compound & symmetry & system & method & remark & result \\
\hline
Sr$_2$IrZn & R3m, rhombohedral & neutral iridium monovacancy (V$_{Ir}$), 28 atoms/cell & GGA-PBEsol & - & density of states within about 0.4 eV of the Fermi level 0.601 states/eV per atom \\
Mg$_4$LaZn & Pmma, orthorhombic & - & HSE & - & density of states within about 0.4 eV of the Fermi level 0.437 states/eV per atom \\
U$_2$SbAsSe$_2$ & P2$_1$/m, monoclinic & - & PBEsol+SOC & - & density of states within about 0.4 eV of the Fermi level 1.730 states/eV per atom; largest spin moment on one atom 1.792 μB; largest orbital moment on one atom, in size 2.079 μB \\
TaIr & Pmma & Sc substituting for Ta (site 2 of 2), 1 in 12 & GGA-PBEsol & - & density of states within about 0.4 eV of the Fermi level 0.770 states/eV per atom \\
Ag4GaSn & C2/m & - & HSE & - & density of states within about 0.4 eV of the Fermi level 0.259 states/eV per atom \\
TiPt$_5$P & P4/mmm, tetragonal & neutral titanium-on-phosphorus antisite defect (Ti$_{P}$), 28 atoms/cell & r2SCAN+D3(BJ)-ATM & - & density of states within about 0.4 eV of the Fermi level 0.521 states/eV per atom \\
B5N4As & Imm2 & Zn substituting for B (next to 3 N), 1 in 25 & HSE & doubtful: the cell isn't fully relaxed & density of states within about 0.4 eV of the Fermi level 0.031 states/eV per atom \\
YRhAu$_2$ & P4/mmm, tetragonal & - & TM & - & density of states within about 0.4 eV of the Fermi level 0.189 states/eV per atom \\
Sr$_3$Rh$_2$Zn & R$\bar{3}$c, rhombohedral & barium dopant on a strontium site (Ba$_{Sr}$), 1 in every 12 substituted & r2SCAN+SOC & - & density of states within about 0.4 eV of the Fermi level 0.434 states/eV per atom \\
Mg$_2$PdZn$_5$ & I4/mmm, tetragonal & - & GGA-PBEsol & - & density of states within about 0.4 eV of the Fermi level 0.317 states/eV per atom \\
NbW$_3$Se$_5$Te$_3$ & P3m1, trigonal & nitrogen dopant on a selenium site (N$_{Se}$) (site 3 of 5), 1 in every 15 substituted & r²SCAN & - & density of states within about 0.4 eV of the Fermi level 0.319 states/eV per atom \\
Sn$_3$Si$_{11}$C$_2$ & P3m1, trigonal & germanium dopant on a tin site (Ge$_{Sn}$) (site 1 of 3), 1 in every 9 substituted & GGA-PBEsol & - & density of states within about 0.4 eV of the Fermi level 0.136 states/eV per atom \\